Zr3S2Se4, neutral sulfur-on-selenium antisite (SSe) (site 2 of 2) in a sheet, 27-atom cell, from the pure elements / r2SCAN+rVV10 / defect formation energy -0.48 eV
GeSi3C [#166], neutral germanium-on-silicon antisite (GeSi) (site 1 of 3), 40-atom cell, from the pure elements / r2SCAN+SOC / defect formation energy 0.16 eV